First-principles data

1. cementite-type Cr3C, (010) slab, thickness t = 13.2 Å: PET-OMat-S (machine-learned potential) surface energy per unit area 3.2 J m⁻²
2. SbAsP6 [Pm]: r2SCAN+D3(BJ) mean density of states in a window of roughly ±0.4 eV centred on E_F 0.185 states/eV per atom
3. Pb3O4 [Pbam], Li at the Pb position (site 1 of 2), substitution level 1/12: DFT (r2SCAN) (remark: doubtful) substitution energy 2.6 eV
4. Sc2RuCo [Fm-3m], (110) slab, thickness t = 11.0 Å: AM05 mean density of states in a window of roughly ±0.2 eV centred on E_F 0.899 states/eV per atom
5. CrOF3 [P4_1], neutral vacancy on the F sublattice (site 2 of 3), 40-atom simulation cell: DFT (PBEsol) (remark: doubtful: two programs disagree under PBEsol) maximum atom-resolved spin moment 1.446 μ_B
6. chalcopyrite AgInTe2, Mo at the Ag position, 10% Mo substitution: DFT (r2SCAN) unit-cell parameter a 6.494 Å, c lattice constant 12.97 Å
7. GeSbTe3, Se substituting for Sb in a sheet, 1 in 8: MACE-MPA-0 (machine-learned potential) substitution energy 1.1 eV
8. Pd2Au8Ag [C2/m], (001) slab, thickness t = 12.3 Å: DFT (r2SCAN) mean density of states in a window of roughly ±0.2 eV centred on E_F 0.312 states/eV per atom
9. rutile WO2: DFT (r2SCAN) formation enthalpy -2.0 eV per atom; vs expt.: WO2 (P21/c): formation enthalpy = -589.5 kJ/mol, or -2.037 eV/atom (298.15 K)
10. KRb3AuBr2Cl [Pm]: DFT (PBEsol) (remark: doubtful) effective mass of electrons 0.61 m0
11. BaZnSn [P63/mmc], (11-20) surface, 7.0 Å film: MACE-MPA-0 (machine-learned potential) surface energy per unit area 0.6 J m⁻²
12. Al3B5N5P3 [Cm], sheet, 2 ML: r2SCAN+D3(BJ) m_h* (harmonic average over directions) 0.308 m0
13. PtAu3 [Pmmm], neutral Au vacancy (next to 10 Au and 2 Pt), 32-atom cell, Pt-rich: DFT (PBEsol) E_f 1.0 eV
14. ScZnVO4 [Imma], neutral Sc-on-Zn antisite, 28-atom simulation cell: DFT (r2SCAN) average outward breathing displacement of the defect's nearest neighbours 0.004 Å, largest displacement magnitude among host-lattice atoms 0.071 Å
15. Ti3AgAl4 [P2/m], W at the Ti position (next to 8 Al and 4 Ti), 8.33% W substitution: DFT (r2SCAN) unit-cell parameter a 4.923 Å, unit-cell parameter b 2.826 Å, c lattice constant 9.407 Å, mean dopant–neighbour distance over the 12 closest atoms 2.805 Å, relative change in volume per atom -0.512 %
16. BaSi4O9 [P-6c2], Bi substituting for Si (6-fold site), 1 in 8: mBJ net μ_spin per cell 1 μ_B, maximum atom-resolved spin moment 0.180 μ_B, median energy of optical transitions 13.09 eV
17. TiNbMo [P3m1]: r2SCAN+rVV10 mean density of states in a window of roughly ±0.4 eV centred on E_F 1.067 states/eV per atom
18. cubic RbCdF3 [Pm-3m], In at the Cd position, substitution level 1/7: WC (remark: doubtful: it includes the strain energy of another functional's geometry) substitution energy 0.2 eV
19. TiSe [Cmme]: DFT-LDA mean density of states in a window of roughly ±0.4 eV centred on E_F 0.722 states/eV per atom
20. Bi5S7 [C2/m], neutral vacancy on the Bi sublattice (site 1 of 3), 36-atom simulation cell: DFT (r2SCAN) mean density of states in a window of roughly ±0.4 eV centred on E_F 0.005 states/eV per atom
21. Au3Cu [P63/mmc], (0001) surface, 11.7 Å film: hybrid DFT (HSE06) (remark: doubtful: it includes the strain energy of another functional's geometry) surface energy per unit area 0.8 J m⁻²
22. Ti4Co [I4/m], (100) slab, thickness t = 7.0 Å: DFT (r2SCAN) surface energy per unit area 2.1 J m⁻²
23. SrAgCrTe3 [P2_1/m], (010) slab, thickness t = 8.4 Å: hybrid DFT (HSE06) maximum atom-resolved spin moment 3.568 μ_B
24. Pd2AsSe [P21/c], (001) surface, 5.7 Å film: AM05 electron work function 4.8 eV